compound, case, theory, remark, "H_rel (298 K, separated reactants as zero) [kJ/mol]"
reactant complex of the gas-phase reaction Hf(N(CH3)2)3Cp + HOSiH2OSiH2OH → Hf(OSiH2OSiH2OH)(N(CH3)2)2Cp + HN(CH3)2, singlet; path: direct proton transfer from the second OH; second reactant: a molecular model of a pair of neighbouring silanols; surface modeled: silica, PBE0-D3(BJ)//ωB97X-D3(BJ), not checked against measurements, -76.6
the reactant complex of the gas-phase protolysis Zr(NH2)Cl3 + NH3 → Zr(NH2)2Cl2 + HCl, singlet, PBE0-D3(BJ)//ωB97X-D3(BJ), not checked against measurements, -83.7
reactant complex (RC) for the ligand-exchange reaction Ta(CH3)3Cl2 + SiCl(CH3)3 → Ta(CH3)2Cl3 + Si(CH3)4 in the gas phase, singlet, PBE0-D3(BJ)//ωB97X-D3(BJ), not checked against measurements, -13.3
the reactant complex of the gas-phase protolysis MoCl5 + CH3CH2OH → Mo(CH3CH2O)Cl4 + HCl, doublet, PW6B95-D3(BJ)//ωB97X-D3(BJ), not checked against measurements, -70.3
reactant complex of the gas-phase oxidative addition Ir(hfac)(CO) + CH3CH2I → Ir(C2H5)(hfac)I(CO), singlet; hfac: hexafluoroacetylacetonate, r²SCAN-D4//ωB97X-D3(BJ), not checked against measurements, -169.3
encounter complex in the gas-phase protolytic reaction of WCl5 with H2O2 yielding W(OOH)Cl4 and HCl, doublet, PBE0-D3(BJ)//ωB97X-D3(BJ), not checked against measurements; strong spin-orbit coupling is left out, -58.9
intermediate in the gas-phase exchange of ligands between ScBr3 and Al(C2H5)3 to give Sc(C2H5)Br2 and Al(C2H5)2Br, "singlet, with both the old and the new bonds", r²SCAN-D4//ωB97X-D3(BJ), not checked against measurements, -152.6
the reactant complex of the gas-phase silylation RhCl3 + SiH2Cl2 → Rh(SiHCl2)Cl2 + HCl, singlet, PBE0-D3(BJ)//ωB97X-D3(BJ), not checked against measurements; a ground state's spin is unsure, -72.8
pre-reactive complex for the oxidative addition reaction Ru(CH2CHCH2)2 + N2H4 → Ru(CH2CHCH2)2(NH2)2 in the gas phase, singlet, PBE0-D3(BJ)//ωB97X-D3(BJ), not checked against measurements, -104.8
the reactant complex of the gas-phase protolysis MoI4 + CH3CH(CH3)OH → Mo(CH3CH(CH3)O)I3 + HI, triplet, PW6B95-D3(BJ)//ωB97X-D3(BJ), not checked against measurements, -62.9
reactant complex of the gas-phase oxidative addition NbCp(CO)3 + H2O → NbHCp(OH)(CO)3, singlet, r²SCAN-D4//ωB97X-D3(BJ), not checked against measurements, -85.1
product complex of the gas-phase ligand exchange Cu(iPr-amd) + SiH2Cl2 → CuH + SiHCl2N(C(CH3)(NCH(CH3)2))(CH(CH3)2), "singlet; iPr-amd: N,N'-diisopropylacetamidinate", PW6B95-D3(BJ)//ωB97X-D3(BJ), not checked against measurements, -127.4